At the r2SCAN level, AlBe4Ir in F-43m, No. 216 shows a density of 7.50 g/cm³ and a cohesive energy of 4.95 eV/atom.
At the r2SCAN level, Ca3MnNiO6 in R-3c, No. 167 shows a density of 4.37 g/cm³, an energy above competing phases of 1 meV/atom and a cohesive energy of 5.42 eV/atom.
At the r²SCANh level, Be8Cd7O16Sn in I-4, No. 82 (without spin polarization) shows a density of 6.14 g/cm³.
According to r²SCAN+rVV10, As3Ca3Ga in Pnma, No. 62 has a density of 4.07 g/cm³, an energy above competing phases of -21 meV/atom and a cohesive energy of 3.91 eV/atom. Experimentally, As3Ca3Ga (Pnma) has a density of 4.02 g/cm³ (orthorhombic, calculated from X-ray cell).
At the r2SCAN level, Rh2Sc5 in P6_3/mmc, No. 194 shows a density of 5.09 g/cm³, an energy above competing phases of 35 meV/atom, a cohesive energy of 5.04 eV/atom and a states at Fermi level of 1.10 per eV per atom.
According to r2SCAN, Ti3O4 in I4/mmm has a density of 4.97 g/cm³, an energy above competing phases of 40 meV/atom, a cohesive energy of 6.65 eV/atom and a states at Fermi level of 0.30 per eV per atom.
According to LDA, L12 scandium trialuminide has a density of 3.19 g/cm³, an energy above competing phases of -112 meV/atom and a states at Fermi level of 0.31 per eV per atom. Measurements on it find a density of 3.032 g/cm³ (X-ray density).
According to r2SCAN, Be4TaZr in P6/mmm, No. 191 has a density of 6.83 g/cm³, an energy above competing phases of 18 meV/atom, a cohesive energy of 5.03 eV/atom and a states at Fermi level of 0.33 per eV per atom.
According to r²SCAN+rVV10, FeB-type TiSi in Pnma has a density of 4.30 g/cm³, a cohesive energy of 5.68 eV/atom and a states at Fermi level of 0.241 per eV per atom. In the lab, TiSi (Pnma) shows a density of 4.24 g/cm³ (yeite, FeB type, single crystal, calculated from EBSD cell and empirical formula).
At the optB86b-vdW level, CdI2-type SiS2 in P-3m1 shows a density of 2.79 g/cm³ and an energy above competing phases of 55 meV/atom. In experiments on SiS2 (orthorhombic, Ibam), the density is 2.04 g/cm³.
At the r2SCAN level, Heusler Ag2DyIn shows a density of 9.84 g/cm³, an energy above competing phases of -36 meV/atom and a states at Fermi level of 0.33 per eV per atom.
According to r2SCAN, C2Sc2W in C2/c, No. 15 has a density of 7.07 g/cm³, an energy above competing phases of -37 meV/atom, a cohesive energy of 6.82 eV/atom and a states at Fermi level of 0.39 per eV per atom.
According to r²SCAN+rVV10, Cu2In3La3 in Cmcm, No. 63 has a density of 7.18 g/cm³, an energy above competing phases of 50 meV/atom, a cohesive energy of 4.07 eV/atom and a states at Fermi level of 0.83 per eV per atom.
According to r²SCAN+rVV10, Si2Te in Pmmn, No. 59 has a density of 4.05 g/cm³, an energy above competing phases of 129 meV/atom, a cohesive energy of 3.97 eV/atom and a states at Fermi level of 0.12 per eV per atom.
According to r2SCAN, AlPtZr4 in I422, No. 97 has a density of 7.93 g/cm³, an energy above competing phases of 28 meV/atom, a cohesive energy of 5.93 eV/atom and a states at Fermi level of 0.91 per eV per atom.
According to r2SCAN, Ge7InZr4 in Pmm2, No. 25 has a density of 7.21 g/cm³, an energy above competing phases of 63 meV/atom, a cohesive energy of 4.91 eV/atom and a states at Fermi level of 0.18 per eV per atom.
At the r2SCAN level, In3MgPd2 in Fd-3m, No. 227 shows a density of 8.35 g/cm³, an energy above competing phases of 76 meV/atom, a cohesive energy of 3.30 eV/atom and a states at Fermi level of 0.26 per eV per atom.
According to vdW-DF3-opt2, InSbSe in Pnma, No. 62 has a density of 5.83 g/cm³ and an energy above competing phases of 26 meV/atom.
According to B3LYP, CaCu7P8N16 in I-4 has a density of 4.82 g/cm³ and an energy above competing phases of 178 meV/atom.
According to r2SCAN, AsBSi2 in I-42d, No. 122 has a density of 3.63 g/cm³ and an energy above competing phases of 18 meV/atom.
At the r²SCAN+rVV10 level, GeTi2 in P6_3/mmc, No. 194 shows a density of 6.01 g/cm³, an energy above competing phases of 59 meV/atom, a cohesive energy of 5.26 eV/atom and a states at Fermi level of 0.09 per eV per atom.
At the r²SCAN+rVV10 level, In2Mg3Se6 in R-3m, No. 166 shows a density of 4.78 g/cm³, an energy above competing phases of 12 meV/atom and a cohesive energy of 3.55 eV/atom.
At the r²SCAN+U level, Mg4Mn5O18Te3 in C2/c, No. 15 shows a density of 4.85 g/cm³ and an energy above competing phases of 44 meV/atom.
According to optB86b-vdW, CdI2-type hafnium diselenide has a density of 7.49 g/cm³ and an energy above competing phases of -164 meV/atom. Measurements on it find a density of 7.46 g/cm³.